formula; symmetry; case; theory; remark; result
(010)-oriented V4Ni2P3 surface; Amm2; 5.2 Å thick layer; PBEsol; -; "density of electronic states g(E) within roughly 0.2 eV on either side of the Fermi level 0.897 states/eV per atom; spin polarization around the Fermi energy 28.05 %; max. atomic spin moment ms 0.755 μB"
(10-10)-oriented TiPd7Cu4 surface; P-3m1; 7.4 Å thick layer; r2SCAN+SOC; -; density of electronic states g(E) within roughly 0.2 eV on either side of the Fermi level 0.507 states/eV per atom
(110)-oriented MnFeNiGa surface; F-43m; 4.0 Å thick layer; PBEsol; -; "density of electronic states g(E) within roughly 0.2 eV on either side of the Fermi level 1.287 states/eV per atom; spin polarization around the Fermi energy -60.80 %; max. atomic spin moment ms 3.615 μB"
(110)-oriented Zr2RuZn surface; P4/mmm; 6.9 Å thick layer; r2SCAN+D3(BJ)-ATM; -; density of electronic states g(E) within roughly 0.2 eV on either side of the Fermi level 0.696 states/eV per atom
Pt2NiAg; -; (11-20)-oriented film, ≈8-Å-thick layer; HSE12; -; "density of electronic states g(E) within roughly 0.2 eV on either side of the Fermi level 0.205 states/eV per atom; spin polarization around the Fermi energy -29.25 %; max. atomic spin moment ms 1.530 μB"
(100)-oriented BaPd2SnSb surface; P4/nmm; 9.3 Å thick layer; HISS; -; density of electronic states g(E) within roughly 0.2 eV on either side of the Fermi level 0.522 states/eV per atom
(10-10)-oriented Zn2Al3 surface; P-3m1; 9.7 Å thick layer; rMS-RPBEl; doubtful; density of electronic states g(E) within roughly 0.2 eV on either side of the Fermi level 0.356 states/eV per atom
NbNi2Te2Se; P2_1/m; isolated sheet, thickness 1 layer; SCAN+rVV10; -; density of electronic states g(E) within roughly 0.2 eV on either side of the Fermi level 0.400 states/eV per atom
(11-20)-oriented Ba3Au surface; R-3m; 11.5 Å thick layer; HSE06; -; density of electronic states g(E) within roughly 0.2 eV on either side of the Fermi level 1.002 states/eV per atom
(0001)-oriented Ti2VMo2 surface; R-3m; 13.5 Å thick layer; PBEsol; -; density of electronic states g(E) within roughly 0.2 eV on either side of the Fermi level 1.232 states/eV per atom
CoNi2; -; (001)-oriented film, ≈10-Å-thick layer; HSE06; -; "density of electronic states g(E) within roughly 0.2 eV on either side of the Fermi level 0.266 states/eV per atom; max. atomic spin moment ms 2.181 μB"
δ-Pd2Al3; -; -; r²SCAN; -; density of electronic states g(E) within roughly 0.2 eV on either side of the Fermi level 0.213 states/eV per atom
LaCoC2; Amm2; -; HSE06; -; density of electronic states g(E) within roughly 0.2 eV on either side of the Fermi level 0.093 states/eV per atom
Ta2Se; P4/nmm; isolated sheet, 3L; rVV10; -; density of electronic states g(E) within roughly 0.2 eV on either side of the Fermi level 0.734 states/eV per atom
(110)-oriented Ru2CuAl3 surface; P4/mmm; 8.6 Å thick layer; HSE06; -; density of electronic states g(E) within roughly 0.2 eV on either side of the Fermi level 0.323 states/eV per atom
AgFeO2; -; (001) film, about 10 Å thick (on the ordered crystal's own axes), with Cu for the outermost Ag; r²SCAN; -; "density of electronic states g(E) within roughly 0.2 eV on either side of the Fermi level 0.383 states/eV per atom; spin polarization around the Fermi energy 27.03 %; max. atomic spin moment ms 3.870 μB"
Au8Ag3; -; (100)-oriented film, film thickness ~13 Å, {510}-oriented with respect to the parent cubic axes, Cu in place of the outermost Au; PBEsol; -; density of electronic states g(E) within roughly 0.2 eV on either side of the Fermi level 0.268 states/eV per atom
(110)-oriented SrCa2Al surface; P4mm; 8.2 Å thick layer; HSE06; -; density of electronic states g(E) within roughly 0.2 eV on either side of the Fermi level 0.751 states/eV per atom
Ti6Ta2Mo; P-3; -; PBEsol; -; density of electronic states g(E) within roughly 0.2 eV on either side of the Fermi level 1.115 states/eV per atom
(11-20)-oriented ScZrN2 surface; R-3m; 11.2 Å thick layer; LDA; doubtful; density of electronic states g(E) within roughly 0.2 eV on either side of the Fermi level 0.321 states/eV per atom
PtNi2B; Cmcm; -; r²SCAN; -; density of electronic states g(E) within roughly 0.2 eV on either side of the Fermi level 0.527 states/eV per atom
Pd7InSb2; I4/mmm; -; PBEsol; -; "density of electronic states g(E) within roughly 0.2 eV on either side of the Fermi level 0.312 states/eV per atom; arithmetic mean of the Voigt and Reuss shear moduli 46.81 GPa; Young's modulus (Voigt–Reuss–Hill average) 127.3 GPa; C11 181.3 GPa; C12 137.1 GPa; C13 132.0 GPa"
(001)-oriented LiLaSn2 surface; Cmcm; 11.3 Å thick layer; r²SCAN; -; density of electronic states g(E) within roughly 0.2 eV on either side of the Fermi level 0.443 states/eV per atom
PtSn4; P4/nbm; -; BEEF-vdW; doubtful; density of electronic states g(E) within roughly 0.2 eV on either side of the Fermi level 0.431 states/eV per atom